cubic ZrHf2N4 [Fd-3m] | PET-MAD-S 1.6 (machine-learned potential) | bulk modulus K 224 GPa
monoclinic Li3TlK2I3Br3 [Cm] | PBEsol | bulk modulus K 19 GPa
orthorhombic IrWO4 [Cmmm] | PBEsol | bulk modulus K 299 GPa
monoclinic Al4GaInN6 [Cm] | MACE-MPA-0 (machine-learned potential) | bulk modulus K 174 GPa
CaZn2AsSb [P3m1] | PBEsol | bulk modulus K 58 GPa
Ni2O3 [R-3c] | SevenNet-0 (machine-learned potential) | bulk modulus K 132 GPa
monoclinic Nb3Ta3C5N [Pm] | MACE-MPA-0 (machine-learned potential) | bulk modulus K 258 GPa
Ga2Al2SiO8 [Cm] | SevenNet-0 (machine-learned potential) | bulk modulus K 167 GPa